PBEsol gives In1 Mg2 O6 Sb1 (space group R3, #146) a cell volume per atom of 11.3 Å^3/atom. RPA@r2SCAN gives B6 Mo2 Ta3 W1 (space group C2, #5) a formation energy of -0.67 eV/atom. r2SCAN predicts that S3 Se1 Te2 Zr3 (space group Cm, #8) (+1.5% equibiaxial strain in (001)) has a calculated minimum direct band gap of 0.678 eV. PBEsol+DMFT gives Au1 Bi3 Co1 (space group P21/m, #11) a largest persistent d-electron local moment in the paramagnet of 0.259 μB, a max. instantaneous d moment of 1.409 μB and a quasiparticle mass renormalization of 1.301. PET-OMat-S (machine-learned potential) predicts that Cr1 La2 Ni1 O6 (space group R-3, #148) has a lowest q = 0 optical phonon frequency ν_opt (minus sign if imaginary) of 58.83 cm-1. LDA predicts that As1 Ca2 Cu2 Sb1 (space group P-6m2, #187) has a density of states within about 0.2 eV of the Fermi energy of 0.185 states/eV per atom, a Hill shear modulus of 42.09 GPa, an E_VRH of 104.7 GPa, a stiffness matrix element C11 of 167.0 GPa, a stiffness matrix element C12 of 63.46 GPa and a stiffness matrix element C13 of 33.72 GPa. Stillinger-Weber (force field) gives Cd2 Hg1 S3 Se1 Zn1 (space group Pm, #6) a bulk modulus B0 of 66 GPa. r2SCAN gives N6 P1 Sb1 Zn4 (space group Cm, #8) a cell volume per atom of 11.7 Å^3/atom. WC gives Ge1 La1 Ni1 Sn2 (space group I4mm, #107) a formation energy of -0.61 eV/atom. HSE06 predicts that Ge1 H2 Rb1 (space group C2, #5) has a transverse acoustic velocity vT in polycrystalline form of 1.048 km/s and a ΘD (elastic) of 119.3 K. rVV10 gives Hf2 S5 Se1 Ti1 (space group P1, #1) a calculated band gap Eg of 0.42 eV. r2SCAN+SOC predicts that Mo1 Si4 W1 (space group Cmmm, #65) has a cell volume per atom of 13.4 Å^3/atom. EAM (force field) predicts that Au5Ag (space group Cmmm) (-0.5% uniaxial strain along [010]) has a cell volume per atom of 16.9 Å^3/atom. WC gives Ti1 Zn1 Zr4 (space group P4/mmm, #123) (remark: doubtful: it includes the strain energy of another functional's geometry) a formation energy of -0.05 eV/atom. vdW-DF-C09 gives Ni1 Pt1 Te4 (space group P2/m, #10) a formation energy of -0.18 eV/atom. r2SCAN gives Pt1 Sn1 Te4 (space group Imma, #74) a volumetric mass density of 7.151 g/cm^3, a mean nearest-neighbour distance of 2.747 Å, an a-axis lattice constant of 8.066 Å, a b-axis lattice constant of 8.303 Å, a lattice constant c of 11.43 Å and a mean distance d_avg of the 3 nearest atoms from the Te site of 2.825 Å. PBEsol predicts that GaBiS2 (space group P2/c) has a cell volume per atom of 22.2 Å^3/atom. PET-OMat-S (machine-learned potential) gives Ge1 Ni8 Sn1 Y2 (space group Immm, #71) a bulk modulus B0 of 138 GPa. r2SCAN+D3(BJ) predicts that Hg3 S2 Te2 Zn1 (space group Pmm2, #25) (+2.4% equibiaxial strain in (001)) has a ΔE vs. the undeformed cell of 4.403 meV atom⁻¹ and a mean in-plane normal stress in the tension-positive convention of 1.025 GPa. r2SCAN predicts that Ag2 Au1 Mg3 Pd6 (space group C2/m, #12) (+1.6% equibiaxial strain in (001)) has a density of states within about 0.4 eV of the Fermi energy of 0.325 states/eV per atom, a ΔE vs. the undeformed cell of 5.752 meV atom⁻¹ and a mean in-plane normal stress in the tension-positive convention of 3.511 GPa. vdW-DF2 gives HgInCl (space group F-43m) a cell volume per atom of 37.7 Å^3/atom. HSE06 predicts that NbCrCo (space group Imma) (remark: without LO-TO splitting) has a maximum zone-center phonon frequency (no LO-TO splitting) of 329 cm-1. PBEsol+DMFT predicts that Sb1 Sr1 Ti1 (space group I4/mmm, #139) (cell parameters taken from SrScSb) has a largest persistent d-electron local moment in the paramagnet of 1.478 μB and a max. instantaneous d moment of 2.085 μB. DD-r2SCANH gives MgCN2 (magnesium carbodiimide) (space group R-3m, #166) (+1% uniaxial deformation along [0001], cell otherwise fixed) a calculated minimum direct band gap of 7.262 eV. MACE-MPA-0 (machine-learned potential) predicts that Ba2 Bi3 (space group Immm, #71) (+2% equibiaxial strain in (001)) has a ΔE vs. the undeformed cell of 7.551 meV atom⁻¹ and a mean in-plane normal stress in the tension-positive convention of 1.481 GPa. LDA predicts that Bi1 Hf2 Na1 O6 (space group R3, #146) (remark: doubtful: it includes the strain energy of another functional's geometry) has a formation energy of -3.05 eV/atom. PBEsol predicts that Ga4 Mn1 (space group Im-3m, #229) (at a pressure of 2 GPa) has a cell volume per atom of 16.5 Å^3/atom. PBEsol gives Ca1 Mn2 Sn2 (space group I4/mmm, #139) a density of states within about 0.2 eV of the Fermi energy of 0.601 states/eV per atom and a largest atomic spin magnetic moment of 3.343 μB. SOGGA11 gives Ag4 Hf3 Sc1 (space group I4mm, #107) a cell volume per atom of 20.5 Å^3/atom. LMBJ gives As1 Rb1 Sn1 (space group P3m1, #156) a CBM effective mass of 0.14 mₑ. SOGGA11 predicts that In3 Ni3 Pd2 (space group P-62m, #189) has a calculated band gap Eg of 0.00 eV. r2SCAN+rVV10 predicts that Li5 Mn1 (space group Cmmm, #65) (remark: not the ground state) has a formation energy of 0.12 eV/atom.